{"compound": "monoclinic HfO2", "space_group": "P21/c", "system": "interstitial N, net spin 0 μB at charge +3 and 1 μB at charge +2", "method": "r²SCAN", "remark": "a lower electronic state was found; the host also self-traps holes; such barriers missed their lab check, and real ones can be far lower", "classical barrier for hole capture at charge state +2 (configuration-coordinate diagram) [eV]": 0.17, "E_b (Marcus), hole capture, q = +2 [eV]": 0.17}